compound  symmetry  case  functional  result
A15 Mo3Ge  Pm-3n  Sn substituting for Mo, 1 in 24  GGA-PBEsol  density of states within about 0.4 eV of the Fermi level 0.540 states/eV per atom
Cu4SnSiSe2Te4  Cm  -  AM05  density of states within about 0.4 eV of the Fermi level 0.315 states/eV per atom
Nb6RuIn  Pm-3  -  vdW-DF-cx  density of states within about 0.4 eV of the Fermi level 0.810 states/eV per atom
Ta2VIr3Rh3Co3  P-1  -  GGA-PBEsol  density of states within about 0.4 eV of the Fermi level 0.722 states/eV per atom; shear modulus (Hill average) 177.6 GPa; Young's modulus (Hill average) 445.8 GPa; highest zone-centre vibration of the computed cell 265.4 cm⁻¹; energy of mixing from VIrRhCo and TaIrRhCo in the Pmmm structure 12.17 meV/atom; Poisson's ratio (Hill average) 0.255
Ti4O5  I4/m  -  r²SCAN+rVV10  density of states within about 0.4 eV of the Fermi level 0.475 states/eV per atom
Mg3RhZn8  Cm  -  SG4  density of states within about 0.4 eV of the Fermi level 0.238 states/eV per atom
Ca2RhNiGe2  P-4m2  Pt substituting for Rh, 1 in 4  HSE06  density of states within about 0.4 eV of the Fermi level 0.605 states/eV per atom
ZrWMo2S8  P-6m2  neutral vacant sulfur site (VS) (site 2 of 4), 36-atom simulation cell  HISS+SOC  density of states within about 0.4 eV of the Fermi level 0.100 states/eV per atom
D022 VPt3  I4/mmm  tin substitutional on vanadium (Sn_{V}), substitution level 1/9  GGA-PBEsol  density of states within about 0.4 eV of the Fermi level 0.925 states/eV per atom; spin polarisation near the Fermi level 8.88 %; largest spin moment on one atom 0.401 μB
Ca2Au4AgAl3  C222  -  OFR2  density of states within about 0.4 eV of the Fermi level 0.411 states/eV per atom
Pt2AgCuAl4  Pmm2  cadmium substitutional on aluminum (CdAl) (site 4 of 4), substitution level 1/16  GGA-PBEsol  density of states within about 0.4 eV of the Fermi level 0.254 states/eV per atom
BaPdGa6  P4/mmm  neutral gallium antisite on the palladium site (GaPd), 32-atom simulation cell  SOGGA11  density of states within about 0.4 eV of the Fermi level 0.286 states/eV per atom
CrRu  Pm-3m  -  GGA-PBEsol  density of states within about 0.4 eV of the Fermi level 1.446 states/eV per atom; spin polarisation near the Fermi level 58.90 %; largest spin moment on one atom 1.696 μB
Ru3Co4Ge2Si2  P3m1  neutral Ge-on-Si antisite (7-fold site), 33-atom cell  GGA-PBEsol  density of states within about 0.4 eV of the Fermi level 1.000 states/eV per atom; spin polarisation near the Fermi level -11.33 %; net spin moment of the cell 3.939 μB; largest spin moment on one atom 1.247 μB
Nb3Si2  P4/mbm  -  HISS  density of states within about 0.4 eV of the Fermi level 0.404 states/eV per atom
YCu2Sb2S2O4  I4/mmm  -  HISS  density of states within about 0.4 eV of the Fermi level 0.190 states/eV per atom
BaMgCu2Si2  P-3m1  Zn substituting for Cu, 25% Zn  mTASK  density of states within about 0.4 eV of the Fermi level 0.316 states/eV per atom
PtAu4  I4/m  neutral Pt interstitial, 30-atom cell  r²SCAN+rVV10  density of states within about 0.4 eV of the Fermi level 0.376 states/eV per atom
MnAl6  Cmcm  nickel substitutional on aluminum (NiAl) (site 1 of 3), substitution level 1/24  HSE06  density of states within about 0.4 eV of the Fermi level 0.265 states/eV per atom
Zr2O  P-3m1  -  r²SCAN  density of states within about 0.4 eV of the Fermi level 0.313 states/eV per atom
rocksalt TaC  -  -  r²SCAN  density of states within about 0.4 eV of the Fermi level 0.300 states/eV per atom
In3Au4Sb3Bi2  Cm  -  r²SCAN  density of states within about 0.4 eV of the Fermi level 0.344 states/eV per atom
V12Al3Ge  Pmmm  zinc substitutional on aluminum (Zn_{Al}) (site 2 of 2), substitution level 1/6  HSE06  density of states within about 0.4 eV of the Fermi level 0.746 states/eV per atom
Mg2Sc6O  Fm-3m  lithium substitutional on magnesium (LiMg), substitution level 1/8  AM05+U  density of states within about 0.4 eV of the Fermi level 1.205 states/eV per atom